Simulation summary

crystal	symmetry	theory	static dielectric constant
Al3InN4	C2/m	DFT-PBE	37.8